| formula | space group | system | functional | remark | result |
|---|---|---|---|---|---|
| ordered Ga0.8Al0.2Sb | I-4m2, no. 119 | - | DFT-PBEsol | - | Voigt–Reuss–Hill shear modulus 30.91 GPa; Hill-averaged Young's modulus 77.42 GPa; C11 98.74 GPa; C12 19.86 GPa; C13 37.76 GPa |
| AlB2N3 | I-4m2, no. 119 | ε_biax = +1.5% in the (110) plane | DFT (r2SCAN) | - | strain-induced change in total energy 5.811 meV/atom; average in-plane normal stress (+ tensile, − compressive) 8.725 GPa |
| Ba2LaBiO6 | C2/m, no. 12 | - | PET-OMAD-S+D3(BJ) (machine-learned potential) | - | lowest optical-branch frequency at the BZ center (negative for an imaginary mode) 56.28 1/cm |
| K2CdBr2Cl2 | C2/m, no. 12 | ε_biax = -2.25% in the (001) plane | DFT-PBEsol | without LO-TO splitting | highest phonon wavenumber at q = 0 (without LO–TO splitting) 224 1/cm |
| Sn4HgSeTe4 | R3m, no. 160 | - | DFT (r2SCAN) | - | density of states N(E) averaged over approximately E_F ± 0.2 eV 0.155 states/eV per atom |
| hexagonal Gd2O3 | P-3m1 | +2.25% shear strain between [1-100] and [0001] | hybrid DFT (HSE06) | - | magnetic moment 2.80 μB/atom |
| AgZnSO4F | C2/c | - | CAM-B3LYP | - | Debye temperature from elastic constants 309.5 K |
| Cu2Ag | P-3m1, no. 164 | - | DFT-PBEsol | - | atomic volume 13.2 A^3/atom |
| Ca2TiPtO6 | I4/m | - | LAK | doubtful | directionally averaged hole effective mass (harmonic mean) 1.901 mₑ |
| Ni3Zn3Ge | R-3m | - | hybrid DFT (HSE06) | - | atomic volume 13.2 A^3/atom |
| B2NP | Pmc2_1, no. 26 | - | DFT-PBEsol | - | conduction-band effective mass 0.37 mₑ |
| B2 NiAl | Pm-3m | - | DFT (LDA) | - | density of states N(E) averaged over approximately E_F ± 0.2 eV 0.397 states/eV per atom; ⟨v_F⟩ 7.234 10⁵ m/s |